Computed values

Within HSE06, LiRbS2Zn in C2/c is found to have a calculated band gap of 3.8 eV.
Within LDA, AlCo2Rh in P4/mmm is found to have a calculated band gap of 0.0 eV.
Sr2CP2BrI in Cm was studied in r²SCAN, where its calculated band gap equals 1.7 eV.
ordered Sc0.25Al0.75N in P3m1 (+0.5% biaxial strain in the (0001) plane) was studied in DD-RSH-CAM, where its calculated band gap equals 5.1 eV.
BaPbSSe in R3m was studied in MN12-SX, where its calculated band gap equals 2.5 eV.
Within HSE06, TiAgSn in F-43m (on the lattice of ScAgSn) is found to have a calculated band gap of 0.0 eV.
CdGaIr2 in Cmmm was studied in r²SCAN, where its calculated band gap equals 0.0 eV.
Within DD-RSH-CAM, Ge2N2O in Cmc21 (-0.8% biaxial strain in the (001) plane) is found to have a calculated band gap of 5.8 eV.
P2Pd2Ta in P-3m1 was studied in LAK, where its calculated band gap equals 0.0 eV.
ordered HfS0.25Se1.75 in P3m1 was studied in HSE06+D3(BJ), where its calculated band gap equals 1.2 eV.
Within PBEsol, AuSnSb in P3m1 (at 3 GPa) is found to have a calculated band gap of 0.0 eV.
Co3Pt6NiPd2 in P-1 was studied in r²SCAN, where its calculated band gap equals 0.0 eV.